Calculated properties

[GFN1-xTB (tight binding)] NbWS3Se [P3m1], -2.4% biaxial strain in the (0001) plane, other dimensions held: D(E) averaged from about 0.2 eV below to about 0.2 eV above EF = 0.738 states/eV per atom, strain-induced change in total energy = 11.54 meV atom⁻¹, average of the two in-plane principal stresses (tension taken as positive) = -4.914 GPa
[DFT-PBEsol] Zr2As3PS12 [Pm, No. 6], +2.25% [001]/[010] shear strain: calculated Eg = 0.91 eV
[DFT-PBEsol] CuMoN2 [P63/mmc, No. 194]: degree of spin polarisation around EF = -45.17 %, maximum atom-resolved spin moment = 0.339 μB
[DFT-PBEsol] TaReSSe3 [P3m1, No. 156]: D(E) averaged from about 0.2 eV below to about 0.2 eV above EF = 0.742 states/eV per atom, maximum atom-resolved spin moment = 0.101 μB
[DFT-PBE] HfNb4C2N3 [R3m, No. 160]: D(E) averaged from about 0.2 eV below to about 0.2 eV above EF = 0.395 states/eV per atom
[DFT-PBE] CoAgCu [P3m1, No. 156]: volume per atom = 13.7 A^3/atom
[optB88-vdW] zinc-blende SiGe [F-43m]: GH = 54.15 GPa, aggregate Young's modulus Y (VRH) = 130.1 GPa, single-crystal elastic constant C11 = 126.6 GPa, single-crystal elastic constant C12 = 45.55 GPa, single-crystal elastic constant C44 = 65.75 GPa
[GW (G0W0@PBEsol)] ScGaAl2N4 [P3m1], +0.75% biaxial strain in the (0001) plane: calculated Eg = 4.36 eV
[DFT-PBE] vacancy-ordered double perovskite cesium tin(IV) iodide, uniaxial [111] strain of -1%: strain-induced change in total energy = 0.185 meV atom⁻¹, applied uniaxial stress (σ > 0 for tension) = -0.117 GPa
[CHGNet 0.3.0 (machine-learned potential)] cesium calcium hydride [Pm-3m, No. 221]: volume per atom = 19.7 A^3/atom
[WC] ordered PtSi0.25Ge0.75 [Pm, No. 6]: D(E) averaged from about 0.2 eV below to about 0.2 eV above EF = 0.252 states/eV per atom
[DFT-r2SCAN] Mg14ZnSb [P-6m2, No. 187]: ρ = 2.512 g cm⁻³, average distance from each atom to its closest neighbor = 3.085 Å
[DFT-PBE] ordered Sb2Se1.5Te1.5, 2D sheet: length of lattice vector a = 4.186 Å, b = 7.216 Å, average distance from each atom to its closest neighbor = 2.895 Å, distance between the outermost atomic planes = 7.600 Å, shortest Te–X distance (X in the first shell) = 2.996 Å, longest Te–X distance (X = first-shell neighbor) = 3.148 Å
[DFT-PBEsol] ordered Sn0.125Ge0.875 [Cm, No. 8], +2% (001) biaxial strain, out-of-plane dimension fixed: average distance from each atom to its closest neighbor = 2.505 Å, shortest Sn–X distance (X in the first shell) = 2.616 Å, longest Sn–X distance (X = first-shell neighbor) = 2.670 Å
[HSE06@PBE] GaAlBN3 [Cm], at 4 GPa: calculated Eg = 2.79 eV
[DFT-PBEsol] ZrGeSi2O8 [Pm]: calculated Eg = 1.46 eV